1. beta-Ga2O3 (C2/m), C on O's site next to a vacancy of O, on the O site with 3 Ga neighbours at a mean 1.91 Å and the O site with 4 Ga neighbours at a mean 2.01 Å, net spin 1 μB at charge +1 and 0 μB at charge 0, in a metastable form at charge +1: HISS + one-dimensional multiphonon theory with HSE06 coupling (remark: one charge is never the lowest (negative U); other routes probably dominate; depends on where the coupling is taken; such values missed their lab check badly, and real capture can be far faster) direct multiphonon electron capture cross-section at room temperature, charge state +1 5e-17 cm²
2. monoclinic HfO2 (P21/c), F on O's site next to Ti on Hf's site, on the O site with 3 Hf neighbours at a mean 2.08 Å, net spin 0 μB at charge +1 and 1 μB at charge 0, in a metastable form at charge 0: r²SCAN + one-dimensional multiphonon theory with HSE06 coupling (remark: from an extrapolated curve; other routes probably dominate; depends on where the coupling is taken; such values missed their lab check badly, and real capture can be far faster) direct multiphonon electron capture cross-section at room temperature, charge state +1 1.7e-14 cm²